With r2SCAN, we obtain for CoNiIr3In2 (P1) a mean atomic volume of 16 Å³/atom.
Calculations on CuVF4 (Cmmm) with r2SCAN+U yield a mean atomic volume of 12 Å³/atom.
With r2SCAN, we obtain for SrHf7O15 (P-1) a mean atomic volume of 12 Å³/atom.
Calculations on SmAlSF4 (P63/mmc) with r2SCAN+rVV10 yield a mean atomic volume of 16 Å³/atom.